r²SCAN gives In4Ga3P6Sb (space group R3m) a volume of 24.6 Å³/atom.

r²SCAN gives Mn2Pd3Ni (space group C2/m) (uniaxially strained by -2.4% along [010]) a volume of 14.2 Å³/atom.

PBEsol gives In3AlP3As (space group Cm) (+1.2% biaxial strain in the (010) plane) a volume of 25.0 Å³/atom.

r²SCAN predicts that SrIr2In9 (space group P6/mmm) (-2.4% (11-20) biaxial strain) has a volume of 23.9 Å³/atom.

OFR2 predicts that Sc2Co2Al (space group Immm) has a volume of 15.5 Å³/atom.

HSE06 predicts that Y2GaInN4 (space group Cmmm) has a volume of 13.3 Å³/atom.

SCAN+rVV10 predicts that Ca2ScPd4Ge3 (space group P-4m2) has a volume of 18.9 Å³/atom.

TM gives Cs4Au2BiP (space group Amm2) a volume of 37.7 Å³/atom.